DFT results

AlBNAs (R3m)
functional: revPBE+D3(BJ)
mean electron mass: 0.35 m_e

InScN2 (P3m1, trigonal)
functional: PBE0
theoretical smallest direct gap: 3.181 eV

ZrNbN2 (P4/mmm, tetragonal), +1.2% biaxial strain in the (001) plane
functional: r2SCAN
volume: 11.6 Å³/atom

VWN2 (Imm2), +1% biaxial strain in the (010) plane
functional: PBEsol
lattice constant a: 2.830 Å
lattice constant b: 5.448 Å
lattice constant c: 4.881 Å
density: 11.60 g/cm³
mean distance to the nearest neighbour: 2.115 Å
shortest distance from N to its first shell of neighbours: 2.113 Å

LaCuNCl (R3m, rhombohedral), at 3 GPa
functional: PET-MAD-S 1.6 (machine-learned potential)
volume: 21.9 Å³/atom

FePd2Pt (Pmmm, orthorhombic), +0.8% uniaxial strain along [010]
functional: PBEsol
longest distance from Pt to its first shell of neighbours: 2.738 Å
mean transverse strain: -0.307 %

Hg2SeTe (Amm2)
functional: PBE
remark: doubtful
mean distance to the nearest neighbour: 2.812 Å

Ga4NPAs2 (Pmm2, orthorhombic)
functional: GFN1-xTB (tight binding)
remark: doubtful: it relaxed to a cell whose proportions differ from the given one's by over 8%
volume: 26.4 Å³/atom